ZrWO4 in I41/amd, (110) surface, 7.0 Å film by r2SCAN+rVV10 -> work function 3.2 eV
MgY3N in R-3c, (10-10) face, thickness t = 7.9 Å by DFT-r2SCAN -> work function 2.9 eV
Ta2Pt4Ni3, (001) surface slab, thickness ≈ 8 Å, indices referred to the ordered cell by DFT-r2SCAN -> work function 4.9 eV
Fe3Co2Ni7 in C2, (001) face, thickness t = 18.1 Å by BEEF-vdW -> work function 5.2 eV
Sr2PdIn2Sn4 in I4/mmm, (101) surface, 22.7 Å film by vdW-DF-C09 -> work function 3.6 eV
ordered IrIn0.5Ga0.5 in P4/mmm, (110) face, thickness t = 6.3 Å by HSE12s+SOC -> work function 4.7 eV
LaNiCu2 in R3m, (11-20) face, thickness t = 4.1 Å by DFT-PBEsol -> work function 3.8 eV
NbW4 in C2/m, (100) face, thickness t = 19.4 Å by HSE03 -> work function 4.4 eV
2H-niobium ditelluride, 2D sheet, 3-layer-thick film by BEEF-vdW -> work function 5.4 eV
γ′-Ni3Al in Pm-3m, (311) surface, 4.2 Å film by HSEsol (remark: doubtful) -> work function 4.5 eV
CaY4Rh5 in P4/mmm, (110) face, thickness t = 7.2 Å by DFT-r2SCAN -> work function 3.7 eV
NbWS3Se, Bi replacing Se in a sheet, 1 out of 6 by DFT-PBEsol (remark: doubtful) -> work function 5.8 eV